GGA-PBEsol run on ordered CuIn0.25Ga0.75O2 (P-3m1), -1% (10-10) biaxial strain finished: mean atomic volume = 11.5 A^3/atom
LAK run on Ge2ZrSnO6 (R3m), +2% (10-10) biaxial strain finished: mean atomic volume = 14.6 A^3/atom
DFT-LDA run on RuTa3O8 (Cm), pressurized to 6 GPa finished: mean atomic volume = 12.2 A^3/atom
GGA-PBEsol run on D019 Ti3Ga, -0.75% uniaxial strain parallel to [11-20] finished: min. optical phonon freq. at Γ (imag. as negative) = 131.9 1/cm